First-principles data

Calculations on Hf₂ZrTi₃N₆ (space group C2/m) (at 3 GPa) with DFT (r2SCAN) (remark: without LO-TO splitting) yield a highest optical phonon frequency at Γ of 560 cm⁻¹.
Calculations on Ba₃Au₂Zn₂As₄ (space group P-3m1) (+3% uniaxial strain along [1-100], other dimensions held) with BEEF-vdW (remark: without LO-TO splitting) yield a highest optical phonon frequency at Γ of 188 cm⁻¹.
Calculations on Co₃Ag₂Al (space group C2/m) with rev-vdW-DF2 yield a magnetization M of 0.74 Bohr magnetons per atom.
With DFT (r2SCAN), we obtain for Ca₂ZnO₃ (space group P-3m1) (remark: without LO-TO splitting) a highest optical phonon frequency at Γ of 534 cm⁻¹.
As measured, unstrained InSbSe3 (α, orthorhombic) has a band gap of 1.1 eV. Calculations on InSbSe₃ (space group Cmc2₁) (+1.5% uniaxial strain along [100]) with HSE06+D3(BJ) yield a theoretical energy gap of 0.60 eV.
With r²SCAN+rVV10, we obtain for Ga₆P₂As₃Sb (space group Pmm2) a formation enthalpy of -0.40 eV/atom.
Calculations on NbSiP (space group P4/nmm) with PET-OMAD-S (machine-learned potential) (remark: without LO-TO splitting) yield a highest optical phonon frequency at Γ of 458 cm⁻¹.
Calculations on La6Zr3O2 (space group I4/mmm) with r²SCAN+rVV10 yield a DOS within ~0.4 eV of EF of 1.155 states/eV per atom.
With r²SCAN+D4, we obtain for Cd₂Zn₂S₃Se (space group R3m) a theoretical energy gap of 1.65 eV.
Calculations on LaYCu2Al6 (space group Amm2) (on the lattice of LaYCu2In6) with DFT (r2SCAN) yield a DOS within ~0.2 eV of EF of 0.280 states/eV per atom.
Calculations on ordered Hf₀.₂₅Ti₀.₇₅P (space group Pm-3m) (on the lattice of HfZr3P4) with hybrid DFT (HSE06) yield a theoretical energy gap of 0.00 eV.
Calculations on Ag₅Al (space group P4/mmm) (+1.5% uniaxial strain along [100], other dimensions held) with PET-OMAD-S (machine-learned potential) (remark: without LO-TO splitting) yield a highest optical phonon frequency at Γ of 219 cm⁻¹.